First-principles data

[scalar-relativistic ωB97M-V] isolated system of one neutral manganese atom and one neutral tellurium atom, lowest potential curve found, separated-atom asymptote set to zero (remark: not checked against measurements): pair interaction energy at an interatomic distance of 0.3 Å = 8213.1 eV, pair interaction energy at an interatomic distance of 0.35 Å = 5550.0 eV, pair interaction energy at an interatomic distance of 0.4 Å = 3893.6 eV, pair interaction energy at an interatomic distance of 0.45 Å = 2817.2 eV, pair interaction energy at an interatomic distance of 0.5 Å = 2048.4 eV, pair interaction energy at an interatomic distance of 0.6 Å = 1101.0 eV
[scalar-relativistic ωB97M-V] isolated system of one neutral helium atom and one neutral iridium atom, lowest potential curve found, separated-atom asymptote set to zero (remark: not checked against measurements; lacks spin-orbit coupling, which matters here): pair interaction energy at an interatomic distance of 0.6 Å = 141.1 eV, pair interaction energy at an interatomic distance of 0.7 Å = 81.15 eV, pair interaction energy at an interatomic distance of 0.8 Å = 47.73 eV, pair interaction energy at an interatomic distance of 0.9 Å = 28.21 eV, pair interaction energy at an interatomic distance of 1 Å = 16.54 eV, pair interaction energy at an interatomic distance of 1.1 Å = 9.575 eV
[scalar-relativistic LDA] isolated system of one neutral potassium atom and one neutral manganese atom, lowest potential curve found, separated-atom asymptote set to zero (remark: not checked against measurements): pair interaction energy at an interatomic distance of 1.1 Å = 44.14 eV, pair interaction energy at an interatomic distance of 1.2 Å = 28.59 eV, pair interaction energy at an interatomic distance of 1.3 Å = 18.36 eV, pair interaction energy at an interatomic distance of 1.4 Å = 11.75 eV, pair interaction energy at an interatomic distance of 1.5 Å = 7.585 eV, pair interaction energy at an interatomic distance of 1.6 Å = 5.043 eV
[scalar-relativistic r²SCAN] isolated system of one neutral hydrogen atom and one neutral lanthanum atom, lowest potential curve found, separated-atom asymptote set to zero (remark: not checked against measurements): pair interaction energy at an interatomic distance of 0.05 Å = 10547.1 eV, pair interaction energy at an interatomic distance of 0.07 Å = 6577.8 eV, pair interaction energy at an interatomic distance of 0.1 Å = 3815.2 eV, pair interaction energy at an interatomic distance of 0.125 Å = 2649.8 eV, pair interaction energy at an interatomic distance of 0.15 Å = 1946.7 eV, pair interaction energy at an interatomic distance of 0.2 Å = 1164.5 eV
[scalar-relativistic r²SCAN] isolated system of one neutral iron atom and one neutral iridium atom, lowest potential curve found, separated-atom asymptote set to zero (remark: not checked against measurements): pair interaction energy at an interatomic distance of 0.7 Å = 718.6 eV, pair interaction energy at an interatomic distance of 0.8 Å = 402.5 eV, pair interaction energy at an interatomic distance of 0.9 Å = 232.8 eV
[scalar-relativistic Hartree-Fock] isolated system of one neutral oxygen atom and one neutral titanium atom, lowest potential curve found, separated-atom asymptote set to zero (remark: not checked against measurements): pair interaction energy at an interatomic distance of 0.125 Å = 8884.1 eV, pair interaction energy at an interatomic distance of 0.15 Å = 6510.7 eV, pair interaction energy at an interatomic distance of 0.2 Å = 3775.5 eV, pair interaction energy at an interatomic distance of 0.25 Å = 2350.8 eV, pair interaction energy at an interatomic distance of 0.3 Å = 1557.7 eV, pair interaction energy at an interatomic distance of 0.35 Å = 1089.8 eV
[scalar-relativistic Hartree-Fock] isolated system of one neutral neon atom and one neutral krypton atom, lowest potential curve found, separated-atom asymptote set to zero (remark: the same calculation in r2SCAN missed its lab check on noble gases' repulsion below 80 eV): pair interaction energy at an interatomic distance of 1.6 Å = 9.642 eV, pair interaction energy at an interatomic distance of 1.8 Å = 4.936 eV, pair interaction energy at an interatomic distance of 2 Å = 2.462 eV, pair interaction energy at an interatomic distance of 2.2 Å = 1.208 eV, pair interaction energy at an interatomic distance of 2.4 Å = 0.587 eV, pair interaction energy at an interatomic distance of 2.6 Å = 0.283 eV
[scalar-relativistic MP2] an isolated pair of neutral H and Co atoms, lowest electronic state found, relative to the separate atoms (remark: not checked against measurements): pair interaction energy at an interatomic distance of 0.05 Å = 5398.0 eV, pair interaction energy at an interatomic distance of 0.07 Å = 3411.9 eV, pair interaction energy at an interatomic distance of 0.1 Å = 2017.3 eV, pair interaction energy at an interatomic distance of 0.125 Å = 1422.1 eV, pair interaction energy at an interatomic distance of 0.15 Å = 1053.3 eV, pair interaction energy at an interatomic distance of 0.2 Å = 627.5 eV